| compound | symmetry | system | functional | remark | result |
|---|---|---|---|---|---|
| θ-Al2O3 | C2/m | Hf on Al's site, on the Al site with 6 O neighbours at a mean 1.93 Å, net spin 1 μB at charge 0 and 0 μB at charge -1 | r²SCAN | such barriers missed their lab check, and real ones can be far lower | classical barrier for electron capture at charge state 0 (configuration-coordinate diagram) 0.18 eV; nonradiative electron capture barrier in the Marcus approximation, charge state 0 before capture 0.17 eV; classical activation energy for hole capture at charge -1, from the CC diagram 2.13 eV; Marcus barrier height for hole trapping at the defect with charge -1 1.98 eV |
| wurtzite GaN | - | iron on the gallium site complexed with a missing gallium atom, net spin moment: 6 μB for charge -2, 5 μB for charge -3, metastable defect configuration for charge -3 | DD-r²SCAN | the spin is unsure; from an extrapolated curve; such barriers missed their lab check, and real ones can be far lower | classical activation energy for hole capture at charge -3, from the CC diagram 1.94 eV |
| monoclinic HfO2 | P21/c | Lu on Hf's site next to Lu on Hf's site, net spin 1 μB at charge +1 and 0 μB at charge 0 | r²SCAN | one charge would lose its carrier to a band; the host also self-traps holes; from an extrapolated curve; such barriers missed their lab check, and real ones can be far lower | classical activation energy for hole capture at charge 0, from the CC diagram 0.20 eV; Marcus barrier height for hole trapping at the defect with charge 0 0.21 eV |
| beta-SiC | - | chromium on the silicon site, spin-polarized, total moment 1 μB at charge state +1 and 2 μB at charge state 0 | DD-r²SCAN | such barriers missed their lab check, and real ones can be far lower | classical activation energy for hole capture at charge 0, from the CC diagram 0.01 eV; Marcus barrier height for hole trapping at the defect with charge 0 0.01 eV |
| rutile TiO₂ | P4₂/mnm | vanadium on the titanium site, spin-polarized, total moment 1 μB at charge state 0 and 2 μB at charge state -1 | HSE06 | depends on the cell's size; the host also self-traps holes; such barriers missed their lab check, and real ones can be far lower | classical activation energy for hole capture at charge -1, from the CC diagram 0.72 eV; Marcus barrier height for hole trapping at the defect with charge -1 0.25 eV |
| HfZrO₄ | Pc | yttrium on the zirconium site complexed with a hydrogen interstitial, net spin moment: 1 μB for charge -1, 0 μB for charge -2, metastable defect configuration for charge -1 | HSE06 | one charge is never the lowest (negative U); from an extrapolated curve; such barriers missed their lab check, and real ones can be far lower | classical barrier for electron capture at charge state -1 (configuration-coordinate diagram) 0.04 eV |
| diamond cubic Si | Fd3̄m | platinum substitutional complexed with a tellurium substitutional, spin-polarized, total moment 1 μB at charge state +1 and 0 μB at charge state 0 | r²SCAN | the spin is unsure; from an extrapolated curve; such barriers missed their lab check, and real ones can be far lower | classical barrier for electron capture at charge state +1 (configuration-coordinate diagram) 0.09 eV; classical activation energy for hole capture at charge 0, from the CC diagram 0.13 eV |